First-principles data

HSE06 gives SnZrScN (P-6m2) (constrained to the ScTiSnN lattice) a computed band gap of 0.00 eV.

r2SCAN gives La2S2HF (P-6m2) a mean electron effective mass of 0.48 m_e.

r2SCAN predicts that CoCr3 (Pm-3n) (+0.8% [001] uniaxial strain) has a net magnetic moment of 0.69 μB/atom.

PBEsol predicts that VNbO4 (Pmn21) has a net magnetic moment of 0.33 μB/atom.

HSEsol predicts that Al2MgS4 (R-3m) has a mean electron effective mass of 0.44 m_e.

SCAN predicts that Ti3Si5C8 (P3m1) (constrained to the Zr3Si5C8 lattice) has a computed band gap of 1.14 eV.

SevenNet-l3i5+D3(BJ) (machine-learned potential) predicts that KLaNb2O6 (C2/m) has a lowest optical phonon at the zone centre (negative if imaginary) of -93.75 cm⁻¹.

LDA predicts that Pd4Mn (P-1) (+0.5% [010] uniaxial strain) has a net magnetic moment of 0.00 μB/atom.

PBEsol gives Ni2Sc7Te2 (Imm2) (-3% [100] uniaxial strain) a density of states within about 0.4 eV of the Fermi level of 0.910 states/eV per atom, an energy relative to the unstrained cell of 6.179 meV/atom and a uniaxial stress, positive in tension of -3.244 GPa.

PBEsol+DMFT gives Ni5Sn (P-62m) a computed band gap of 0.00 eV.

r2SCAN predicts that Bi2CuLiSe4 (P2/m) has a volume of 23.2 Å³/atom.

CAM-B3LYP predicts that C31H19N3 (Cc) ((001)-plane biaxial strain: -1.5%) has a computed band gap of 6.01 eV.